Calculated properties

## amorphous SiO$_{2}$ bearing 4.1 OH groups per square nanometer, surface O atom (bonded to H and Si, and to Hf of the adsorbate; 0.3 Å below the adsorbate-free surface's top heavy atom) beside the adsorbed product of the step O-H* + O-Hf(OMe)3* → (O)2Hf(OMe)2* + MeOH (earlier: Hf(OMe)4 monomer binds at O-H and loses OMe as MeOH), coverage 0.69 per nm²
PBEsol ΔSCF on r2SCAN+rVV10 geometries results
remark: its lab check passed, but had no case like this; one small patch, and a learned potential made the glass; the surface is metastable, as it has a lower form; the product may have lower forms
O 1s XPS peak position on a binding-energy scale zeroed at the adsorbate-free surface's vacuum level and calibrated with one measured line: 539.84 eV
oxygen 1s core-electron binding energy shift (ΔCEBE) from the same level in the substrate: 1.68 eV